First-principles data

Crystal; System; Theory; Result
first intermediate in the aqueous cleavage of the Si-N bond of Si(NH2)2-NH in the ring Si(NH2)2NH(SiH2NH)2 (a cluster model of silicon nitride) by HF2⁻; "3 further explicit waters, etchant at 1 mol/L, associative path; at this point: adduct"; ωB97M-V/SMD//B3LYP-D4; "WBI(Si–N_leaving) 0.73; IAO charge on the central Si atom 1.76 e; IAO charge on the leaving N -1.19 e; Si–F Wiberg index for the newly created bond 0.48"
first intermediate in the aqueous cleavage of the Si-N bond of Si(NH2)3-NHSiH3 (a cluster model of silicon nitride) by HF with HCl; "3 further explicit waters, etchant at 1 mol/L, its parts already together, associative path; at this point: adduct"; ωB97M-V/SMD//B3LYP-D4; "WBI(Si–N_leaving) 0.80; IAO charge on the central Si atom 1.79 e; IAO charge on the leaving N -1.18 e; Si–F Wiberg index for the newly created bond 0.49"
intermediate 2 of the aqueous Si(OH)3-NHSi(OH)3 + OH⁻ reaction (silicon nitride cluster model, Si–N cleavage); "3 further explicit waters, etchant at 1 mol/L, associative path; at this point: adduct"; ωB97M-V/SMD//B3LYP-D4; "WBI(Si–N_leaving) 0.37; IAO charge on the central Si atom 1.86 e; IAO charge on the leaving N -0.97 e"
the third transition state in the aqueous cleavage of the Si-N bond of SiF3-N(SiH3)2 (a cluster model of silicon nitride) by acid hydrolysis with H3O⁺; "3 further explicit waters, etchant at 1 mol/L, associative path; at this point: H transfer"; ωB97M-V/SMD//B3LYP-D4; "WBI(Si–N_leaving) 0.61; IAO charge on the central Si atom 1.98 e; IAO charge on the leaving N -1.24 e"
the first intermediate in the aqueous cleavage of the Si-N bond of Si(NHSiH3)2F-NHSiH3 (a cluster model of silicon nitride) by HF with acetic acid; "3 further explicit waters, etchant at 1 mol/L, its parts already together, associative path; at this point: adduct"; ωB97M-V/SMD//B3LYP-D4; "WBI(Si–N_leaving) 0.75; IAO charge on the central Si atom 1.82 e; IAO charge on the leaving N -1.18 e"
fifth intermediate in the aqueous cleavage of the Si-N bond of Si(NH2)2(OH)-N(SiH3)2 (a cluster model of silicon nitride) by HF with H3O⁺; "3 further explicit waters, etchant at 1 mol/L, its parts already together, associative path; at this point: adduct"; ωB97M-V/SMD//B3LYP-D4; "WBI(Si–N_leaving) 0.44; IAO charge on the central Si atom 1.80 e; IAO charge on the leaving N -1.09 e; Si–F Wiberg index for the newly created bond 0.49"
fourth transition state in the aqueous cleavage of the Si-N bond of Si(NH2)3-N(SiH3)2 (a cluster model of silicon nitride) by water (helped by NH4⁺); "3 further explicit waters, etchant at 1 mol/L, associative path; at this point: 2 H transfers"; ωB97M-V/SMD//B3LYP-D4; "WBI(Si–N_leaving) 0.62; IAO charge on the central Si atom 1.70 e; IAO charge on the leaving N -1.32 e"
fifth transition state in the aqueous cleavage of the Si-N bond of Si(NH2)3-NHSiH3 (a cluster model of silicon nitride) by HF with H3PO4; "3 further explicit waters, etchant at 1 mol/L, its parts already together, associative path; at this point: H transfer"; ωB97M-V/SMD//B3LYP-D4; "WBI(Si–N_leaving) 0.57; IAO charge on the central Si atom 1.77 e; IAO charge on the leaving N -1.07 e"
the first transition state in the aqueous cleavage of the Si-N bond of Si(NH2)2F-NHSiH3 (a cluster model of silicon nitride) by water; "3 further explicit waters, in pure water, associative path; at this point: Si-O forms"; ωB97M-V/SMD//B3LYP-D4; "WBI(Si–N_leaving) 0.77; IAO charge on the central Si atom 1.83 e; IAO charge on the leaving N -1.19 e; Si-O WBO (bond being formed) 0.17"
second transition state in the aqueous cleavage of the Si-N bond of Si(OH)-NH at a corner of the cage Si4(NH)6, whose other corners bear H (a cluster model of silicon nitride) by water (helped by H3PO4); "3 further explicit waters, etchant at 1 mol/L, associative path; at this point: H transfer"; ωB97M-V/SMD//B3LYP-D4; "WBI(Si–N_leaving) 0.65; IAO charge on the central Si atom 1.75 e; IAO charge on the leaving N -1.12 e"
the second intermediate in the aqueous cleavage of the Si-N bond of Si(NH2)2F-NHSiH3 (a cluster model of silicon nitride) by HF2⁻; "3 further explicit waters, etchant at 1 mol/L, associative path; at this point: adduct"; ωB97M-V/SMD//B3LYP-D4; "WBI(Si–N_leaving) 0.60; IAO charge on the central Si atom 1.84 e; IAO charge on the leaving N -1.17 e"
fifth transition state in the aqueous cleavage of the Si-N bond of Si(NH2)2-NH in the ring Si(NH2)2NH(SiH2NH)2 (a cluster model of silicon nitride) by water (helped by H3PO4); "3 further explicit waters, etchant at 1 mol/L, associative path; at this point: Si-N breaks"; ωB97M-V/SMD//B3LYP-D4; "WBI(Si–N_leaving) 0.19; IAO charge on the central Si atom 1.78 e; IAO charge on the leaving N -0.98 e"
the second transition state in the aqueous cleavage of the Si-N bond of Si(NH2)3-N(SiH3)2 (a cluster model of silicon nitride) by H3PO4; "3 further explicit waters, etchant at 1 mol/L, associative path; at this point: 2 H transfers"; ωB97M-V/SMD//B3LYP-D4; "WBI(Si–N_leaving) 0.68; IAO charge on the central Si atom 1.72 e; IAO charge on the leaving N -1.33 e"
the second intermediate in the aqueous cleavage of the Si-N bond of Si(NH2)3-N(SiH3)2 (a cluster model of silicon nitride) by HF with H3O⁺; "3 further explicit waters, etchant at 1 mol/L, its parts already together, associative path; at this point: adduct"; ωB97M-V/SMD//B3LYP-D4; "WBI(Si–N_leaving) 0.70; IAO charge on the central Si atom 1.75 e; IAO charge on the leaving N -1.34 e; Si–O Wiberg index for the newly created bond 0.79"
transition state in the aqueous cleavage of the Si-N bond of Si(OH)-NH at a corner of the cage Si4(NH)6, whose other corners bear H (a cluster model of silicon nitride) by HF2⁻; "3 further explicit waters, etchant at 1 mol/L, direct path with no adduct; at this point: Si-F forms and Si-N breaks"; ωB97M-V/SMD//B3LYP-D4; "WBI(Si–N_leaving) 0.53; IAO charge on the central Si atom 1.78 e; IAO charge on the leaving N -0.96 e; Si-F WBO (bond being formed) 0.07"
the first intermediate in the aqueous cleavage of the Si-N bond of Si(NH2)F2-NHSiH3 (a cluster model of silicon nitride) by F⁻; "3 further explicit waters, etchant at 1 mol/L, associative path; at this point: adduct"; ωB97M-V/SMD//B3LYP-D4; "WBI(Si–N_leaving) 0.76; IAO charge on the central Si atom 1.88 e; IAO charge on the leaving N -1.19 e; Si–O Wiberg index for the newly created bond 0.44"
fifth transition state in the aqueous cleavage of the Si-N bond of Si(NH2)3-N(SiH3)2 (a cluster model of silicon nitride) by water (helped by NH4⁺); "3 further explicit waters, etchant at 1 mol/L, associative path; at this point: H transfer"; ωB97M-V/SMD//B3LYP-D4; "WBI(Si–N_leaving) 0.50; IAO charge on the central Si atom 1.72 e; IAO charge on the leaving N -1.15 e"
the second transition state in the aqueous cleavage of the Si-N bond of Si(NH2)F2-NH2 (a cluster model of silicon nitride) by H3PO4; "3 further explicit waters, etchant at 1 mol/L, associative path; at this point: H transfer"; ωB97M-V/SMD//B3LYP-D4; "WBI(Si–N_leaving) 0.90; IAO charge on the central Si atom 1.92 e; IAO charge on the leaving N -1.04 e"
first transition state of Si-N bond breaking in the wet etching of SiCN by aqueous HF2⁻ (cluster model Si(CH3)3-NHSiH3); "3 further explicit waters, etchant at 1 mol/L, associative path; at this point: Si-F forms"; ωB97M-V/SMD//B3LYP-D4; "WBI(Si–N_leaving) 0.54; IAO charge on the central Si atom 1.48 e; IAO charge on the leaving N -0.97 e; Si-F WBO (bond being formed) 0.10"
second intermediate in the aqueous cleavage of the Si-N bond of SiCl(OH)2-NHSiH3 (a cluster model of nitride with leftover Cl) by H3PO4; "3 further explicit waters, etchant at 1 mol/L, associative path; at this point: adduct"; ωB97M-V/SMD//B3LYP-D4; "WBI(Si–N_leaving) 0.43; IAO charge on the central Si atom 1.75 e; IAO charge on the leaving N -0.93 e"
transition state of the second step of aqueous silicon–nitrogen bond cleavage by H2PO4⁻ in the silicon nitride model compound Si(NHSiH3)2(OH)–NHSiH3; "3 further explicit waters, etchant at 1 mol/L, associative path; at this point: Si-N breaks"; ωB97M-V/SMD//B3LYP-D4; "WBI(Si–N_leaving) 0.14; IAO charge on the central Si atom 1.79 e; IAO charge on the leaving N -0.98 e"
the second intermediate in the aqueous cleavage of the Si-N bond of SiF3-NHSiH3 (a cluster model of silicon nitride) by F⁻; "1 further explicit water, etchant at 1 mol/L, associative path; at this point: adduct"; ωB97M-V/SMD//B3LYP-D4; "WBI(Si–N_leaving) 0.38; IAO charge on the central Si atom 1.96 e; IAO charge on the leaving N -0.94 e; Si–O Wiberg index for the newly created bond 0.60"
second transition state in the aqueous cleavage of the Si-N bond of Si(OPO(OH)2)(OH)2-NHSiH3 (a cluster model of nitride in phosphoric acid) by HF2⁻; "3 further explicit waters, etchant at 1 mol/L, associative path; at this point: 3 H transfers"; ωB97M-V/SMD//B3LYP-D4; "WBI(Si–N_leaving) 0.62; IAO charge on the central Si atom 1.87 e; IAO charge on the leaving N -1.11 e"
first transition state in the aqueous cleavage of the Si-N bond of Si(NH2)2-NH in the ring Si(NH2)2NH(SiH2NH) (a cluster model of silicon nitride) by water; "3 further explicit waters, in pure water, associative path; at this point: Si-O forms and H transfer"; ωB97M-V/SMD//B3LYP-D4; "WBI(Si–N_leaving) 0.78; IAO charge on the central Si atom 1.74 e; IAO charge on the leaving N -1.20 e; Si-O WBO (bond being formed) 0.08"
second intermediate in the aqueous cleavage of the Si-N bond of Si(NHSiH3)(NH2)2-NH2 (a cluster model of silicon nitride) by water; "3 further explicit waters, in pure water, associative path; at this point: adduct"; ωB97M-V/SMD//B3LYP-D4; "WBI(Si–N_leaving) 0.41; IAO charge on the central Si atom 1.74 e; IAO charge on the leaving N -0.76 e; Si–O Wiberg index for the newly created bond 0.76"
third intermediate in the aqueous cleavage of the Si-N bond of Si(NH2)2F-NHSiH3 (a cluster model of silicon nitride) by water (helped by F⁻); "3 further explicit waters, etchant at 1 mol/L, associative path; at this point: adduct"; ωB97M-V/SMD//B3LYP-D4; "WBI(Si–N_leaving) 0.37; IAO charge on the central Si atom 1.80 e; IAO charge on the leaving N -0.93 e; Si–O Wiberg index for the newly created bond 0.94"
fifth transition state in the aqueous cleavage of the Si-N bond of Si(NH2)2(OH)-NHSiH3 (a cluster model of silicon nitride) by water (helped by H3PO4); "3 further explicit waters, etchant at 1 mol/L, associative path; at this point: Si-O breaks"; ωB97M-V/SMD//B3LYP-D4; "WBI(Si–N_leaving) 0.74; IAO charge on the central Si atom 1.79 e; IAO charge on the leaving N -1.20 e"
first transition state of Si-N bond breaking in the wet etching of SiCN by aqueous HF2⁻ (cluster model Si(CH3)(NH2)2-NHSiH3); "3 further explicit waters, etchant at 1 mol/L, associative path; at this point: Si-F forms"; ωB97M-V/SMD//B3LYP-D4; "WBI(Si–N_leaving) 0.82; IAO charge on the central Si atom 1.68 e; IAO charge on the leaving N -1.17 e; Si-F WBO (bond being formed) 0.15"
TS1 of aqueous Si-N scission by HF2⁻ (silicon nitride modeled as the cluster SiF3-N(SiH3)2); "3 further explicit waters, etchant at 1 mol/L, associative path; at this point: Si-F forms and H transfer"; ωB97M-V/SMD//B3LYP-D4; "WBI(Si–N_leaving) 0.81; IAO charge on the central Si atom 2.03 e; IAO charge on the leaving N -1.35 e; Si-F WBO (bond being formed) 0.14"
first transition state in the aqueous cleavage of the Si-N bond of Si(NH2)3-N(SiH3)2 (a cluster model of silicon nitride) by NH2OH (by its O); "3 further explicit waters, etchant at 1 mol/L, associative path; at this point: Si-O forms"; ωB97M-V/SMD//B3LYP-D4; "WBI(Si–N_leaving) 0.73; IAO charge on the central Si atom 1.73 e; IAO charge on the leaving N -1.32 e; Si-O WBO (bond being formed) 0.11"
second transition state in the aqueous cleavage of the Si-N bond of Si(OSiH3)2(OH)-NHSiH3 (a cluster model of silicon oxynitride) by HF2⁻; "3 further explicit waters, etchant at 1 mol/L, associative path; at this point: Si-N breaks"; ωB97M-V/SMD//B3LYP-D4; "WBI(Si–N_leaving) 0.17; IAO charge on the central Si atom 1.94 e; IAO charge on the leaving N -0.98 e"
second transition state (TS2) in the mechanism by which HF cleaves the Si–N bond of Si(NH2)3-NHCH3 (a cluster representing SiCN) in water; "3 further explicit waters, etchant at 1 mol/L, associative path; at this point: Si-N breaks"; ωB97M-V/SMD//B3LYP-D4; "WBI(Si–N_leaving) 0.09; IAO charge on the central Si atom 1.83 e; IAO charge on the leaving N -0.68 e"